Computed values

compound, symmetry, case, theory, remark, result
wurtzite AlN with Er on 41.7% of the cation sites, -, "stress-free, one quasi-random Al28Er20N48 cell", r²SCAN, not checked against measurements, unit-cell edge length a 3.400 Å; c lattice parameter 5.209 Å
Zr4Al3, P6/mmm, Zr on Al's site paired with one Al vacancy, r²SCAN, not checked against measurements; uses lower magnetic states in which it wasn't relaxed, "complex binding energy (Al vacancy and Zr on Al's site, positive if bound) 0.93 eV"
"H adsorbed on clean Ge(100)-p(2×2) with tilted dimers, 4.7 atoms/nm²", -, 1.28 nm² supercell, r2SCAN+rVV10, -, "mean net atomic charge (Bader) before modification, surface Ge that gains 1 added H neighbors 0.07 e; average Bader charge on surface Ge atoms with 1 added H, after surface modification 0.31 e; mean Ge–Ge back-bond length before modification, for back bonds that stay intact, surface Ge bonded to 1 of the added H 2.500 Å; mean Ge–Ge back-bond length after modification, intact back bonds of surface Ge bonded to 1 added H 2.465 Å"
monoclinic HfO2(001) between Ti3AlC(001) electrodes, -, O atom (bonded to 2 Hf at 2.02 to 2.04 Å and 1 La at 2.45 Å; bonded to the added La; 4.9 Å into the monoclinic HfO2(001) from the electrode's outer plane) at La on Hf's site (2.8 Å into the monoclinic HfO2(001) from the electrode's outer plane) in a stack, PBEsol ΔSCF on r2SCAN geometries, atoms' shifts narrowly missed their lab check; one small model of the interface; the stack's own moments are left out; the oxide's binding energies are probably too high, "O 1s binding energy relative to the Fermi level, calibrated to one measured line 531.15 eV"
BHCl* on Ni(111), -, -, optB88-vdW//rev-vdW-DF2, the same calculation in rev-vdW-DF2 missed its lab check, "ΔE_f (vs. BH3(g), HCl(g), H2(g)) -2.47 eV"
gas-phase reaction TiEt(NMe2)3 → TiEt(NMe2)2 + NMe2, -, -, a collision-limit estimate on ωB97M-V//PBE0-D3(BJ), "not checked against measurements; unsure, as CCSD(T) disagrees", upper-limit estimate of log10(k_∞ / s⁻¹) at T = 200 °C -16.0; upper-limit estimate of log10(k_∞ / s⁻¹) at T = 300 °C -9.7; upper-limit estimate of log10(k_∞ / s⁻¹) at T = 400 °C -5.3
the aqueous cleavage of the Si-O bond of Si(NHSiH3)(OSiH3)(OH)-OSiH3 (a cluster model of silicon oxynitride) by acid hydrolysis with H3O⁺, -, "3 further explicit waters, etchant at 1 mol/L, associative path", ωB97M-V/C-PCM//B3LYP-D4, this method missed its lab check; the change with temperature is unreliable, common logarithm of the transition-state theory (TST) rate per bond per second in 1 molar etchant at 80 °C 3.4; common logarithm of the transition-state theory (TST) rate per bond per second in 1 molar etchant at 160 °C 3.1
the reaction CHCHC* → CCHC* + H* on Rh(111) precovered with 2.0 CN per nm², -, 1.01 nm² cell, optB88-vdW//rev-vdW-DF2, the same calculation in rev-vdW-DF2 missed its lab check on clean surfaces' barriers, "reaction barrier measured from the adsorbed reactant 0.90 eV; reverse activation barrier from the separately adsorbed products 0.46 eV; coverage-induced shift of the transition-state energy from its clean-surface value, both relative to the gas phase 0.04 eV"
dissociation step *Rh(C2H4)(CO)2 → *Rh(CO)2 + *C2H4 on the (110) facet of RhAl terminated by both Al and Rh, -, -, RPBE//rev-vdW-DF2, this method puts whole depositions too far uphill, reaction energy at infinite separation of the adsorbed species -0.10 eV
x = 1.75 composition of a-SiOₓ modeled by Si40O70, -, "reaction Si-Si + H2O → Si-OH + H-Si of one molecule with one Si-Si bond, at one 2.29 Å bond picked for a low transition state and as typical, with the attacked Si bonded to 3 O and 1 Si, and the leaving Si to 3 O and 1 Si at angles of 100°, 109° and 120° to the bond, with the molecule beside it, before it reacts", r2SCAN+rVV10, the glass is a bond-switching model, distance d between the Si at the site of attack and the leaving Si 2.29 Å; internuclear distance r between the attacked silicon and the oxygen of the attacking molecule 2.39 Å; internuclear distance r from the transferred H to the O of the attacking molecule 0.97 Å; d(Si_leaving–H_transferred) 2.63 Å
bare monoclinic ZrO2(-111), -, "ordered monolayer of the thiol C2H6S (R-SH → RS* + H*, R = ethyl, H* on a surface anion), 2.25 molecules per nm², 1 per cell", BEEF-vdW on rev-vdW-DF2 geometries, this kind of calculation missed its lab check; such changes were mostly too negative, "ΔWF upon coating (vacuum-level offset, band bending not included) -0.68 eV"
Ru(CH2CHCHCH2)(CO)2* on Ru(0001), -, -, r2SCAN+rVV10//rev-vdW-DF2, the same calculation in rev-vdW-DF2 missed its lab check, "formation energy taking Ru(s), CH4(g), H2O(g) and H2(g) as the reference states 5.99 eV"
Mo(110) with an adatom, -, 1.75 nm² cell, r2SCAN+rVV10, -, WF 4.55 eV
beta-Si3N4, -, "Sb-for-Si substitution (Sb_Si), charge 0, spin 1/2, about Cs symmetry, nucleus: Si with 4 N at 1.70 to 1.73 Å, 3.23 Å from the atom with the most spin", r2SCAN on HSE06 geometries, this charge is never the stable one; the isotropic part lacks core polarization, ²⁹Si a_iso -10.3 MHz; axial component b of the ²⁹Si hyperfine tensor (A∥ = a + 2b) -1.12 MHz
the aqueous cleavage of the Si-O bond of Si(CH3)2(OH)-OH (a cluster model of a low-k organosilicate) by HF2⁻, -, "3 further explicit waters, etchant at 1 mol/L, an alternative to the lowest path found, associative path", ωB97M-V/SMD//B3LYP-D4, this method missed its lab check, "free energy of activation ΔG_act (25 °C, max. rise from reactants or any prior minimum) 63.8 kJ/mol"
"missing O atom with 2 H atoms added, near the boundary of amorphous Al2O3 on amorphous InGaZnO4", -, 2.5 Å from interface 2 on the amorphous InGaZnO4 side, r²SCAN, one site in one model; includes a wider rearrangement of the stack; not checked against measurements, "binding energy against dissociation into 2 free H atoms (positive = bound), at E_F = E_C of amorphous InGaZnO4 6.00 eV"
PtAl2, #225, "bound F–vacancy pair, with the vacancy on the Al site,, F coordinated by 2 Al, one Pt displaced from its lattice site onto the Al sublattice", r²SCAN, -, F Bader charge -1.00 e; Bader atomic volume of fluorine 13.0 Å^3
isolated neutral Al–Os atom pair, -, "lowest electronic state found, relative to the separated-atom limit", scalar-relativistic CCSD(T), "not checked against measurements; lacks spin-orbit coupling, which matters here", E_int at R = 0.9 Å 180.0 eV; E_int at R = 1 Å 113.3 eV; E_int at R = 1.1 Å 71.57 eV; E_int at R = 1.2 Å 45.76 eV; E_int at R = 1.3 Å 29.68 eV; E_int at R = 1.4 Å 18.79 eV
the gas-phase ion-pair formation e⁻ + WBr4 → WBr3⁺ + Br⁻ + e⁻, -, -, ωB97M-V//ωB97X-D3(BJ), not checked against measurements; a ground state's spin is unsure, thermochemical reaction threshold ΔE(0 K) 8.01 eV
decomposition of adsorbed SiH2N(CH3)2 to adsorbed N(CH3)2 and adsorbed SiH2 on the W(110) surface, -, -, harmonic transition-state theory on rev-vdW-DF2, this method missed its lab check on barriers, "log10(k_1/s⁻¹), forward step, T = 200 °C 10.2; log10(k_1/s⁻¹), forward step, T = 300 °C 10.8; log10(k_1/s⁻¹), forward step, T = 400 °C 11.2; log10 of the site-normalized backward rate constant in s⁻¹ at unit coverages, 300 °C 6.5"
w-Al0.67Sc0.33N:Ga with Ga at 8.33% of cation sites, -, "(0001) film, equibiaxial strain -1%, one SQS realization, cell contents Al28Sc16Ga4N48", HSE06 on r2SCAN+rVV10 geometries, this method missed its lab check, theoretical energy band gap (counting any defect levels) 4.80 eV
freestanding polar orthorhombic (Pmn2_1) HfO2 (011) slab with 8 cation layers, -, "Miller indices based on a 3.4 × 5.1 × 3.8 Å unit cell, unpassivated, surfaces named according to the polarization before relaxation", r2SCAN+rVV10, "not checked against measurements; the film left that phase as it relaxed, and what it became depends on the search; the phase may yet survive in DFT; a lower form may have been missed", "layer-averaged cation Bader charge (cation layer 7, numbered from the positive face of the polarisation) 2.66 e; layer-averaged cation Bader charge (cation layer 8, numbered from the positive face of the polarisation) 2.63 e"
a-InGaZnO (In:Ga:Zn = 1:2:1), -, hydroxyl's O at interstitial H (charge +1), LAK with a full core hole on r2SCAN geometries, such values missed their lab check; a learned potential made the glass; some sites include a lasting rearrangement of the glass, "O K-edge absorption centroid shift relative to the same atom without the defect, averaged over 15 sites 0.85 eV; change in centroid energy of an atom's O K-edge absorption on introducing the defect, lowest of 15 sites 0.36 eV; shift in the centre of gravity of the O K-edge absorption with respect to the same atom in the absence of the defect, maximum across 15 sites 1.62 eV; O K-edge NEXAFS centroid shift scatter (1σ, N = 15 sites) 0.29 eV"
HfO2:Ti (12.5 cat%) in the monoclinic P21/c phase, -, "in-plane lattice fixed to the polar phase's (001) plane at 0% biaxial strain, most stable orientation of this phase, one Hf28Ti4O64 special quasirandom structure", r²SCAN, not checked against measurements, "tr(ε^S)/3 (static, relative) 20.4; out-of-plane static dielectric constant (constant strain, long axis parallel to the film normal, twofold axis perpendicular to it) 16.4; orientationally averaged ε_∞ 4.84; smallest principal static relative permittivity, strain-clamped 15.7; intermediate principal static κ at fixed strain 22.3; largest principal low-frequency dielectric constant, clamped (fixed strain) 23.2"